Simulation summary

α-cristobalite SiO2(101) with OSiMe3 and OH coverages of 2.4 and 2.4 nm⁻², C atom (in a molecule with no bond to the surface; bonded to 3 H and C; one of 3 alike) of intact adsorbed tBuCOOH, θ = 0.61 nm⁻² / r²SCAN ΔSCF on r²SCAN+rVV10 geometries (remark: its lab check passed, but had no case like this; one of several forms of this termination; at best metastable, as a reacted form is lower) / core-level C 1s binding energy (from the vacuum level of the adsorbate-free surface, calibrated to one measured line) 289.85 eV
hydroxylated monoclinic HfO2(001), with 7.6 bridging OH per nm², C atom (bonded to H and 2 O) of intact adsorbed HCOOH, coverage 0.95 per nm² / HSE06 ΔSCF on r²SCAN+rVV10 geometries (remark: its lab check passed, but had no case like this; at best metastable, as a reacted form is lower; less sure, as electrons probably drifted into a level that the hole pulls down) / core-level C 1s binding energy (from the vacuum level of the adsorbate-free surface, calibrated to one measured line) 294.94 eV